Computed values

Task: estimate the r2SCAN result for Fe_Au in A15 AuTa3 (space group Pm-3n, no. 223) (substituted fraction x = 1/8).
Answer: a-axis length 5.192 angstrom, mean distance between the dopant and its 12 nearest neighbours 2.822 angstrom and change in average atomic volume -1.046 %

Q: What does MACE-MPA-0 (machine-learned potential) give for V_Co^{0} in Co3TbB2 (space group P6/mmm, no. 191) (36-atom supercell, referenced to the pure elements)?
A: The E_form is 2.35 eV.

Task: estimate the r2SCAN+D3(BJ)-ATM+SOC result for In substituting for Mg in BaCa2Mg (space group P4/mmm) (1 in 8).
Answer: near-Fermi-level density of states (DOS, window half-width ≈ 0.4 eV) 1.102 states/eV per atom

Task: estimate the HSE06 result for V_Mg^{0} (site 1 of 3) in Zn2CdMg3Se6 (space group Cm, no. 8) (36-atom simulation cell).
Answer: calculated largest energy gap near the Fermi level 2.054 eV, calculated energy separation between the highest filled and lowest empty states 0.000 eV, net spin magnetization integrated over the cell 2 Bohr magnetons and maximum site-projected spin moment 0.341 Bohr magnetons